When SiC (space group P-6m2) is calculated with PBEsol (remark: doubtful: it includes the strain energy of another functional's geometry), the ΔE relative to R3m is 1235 meV per atom.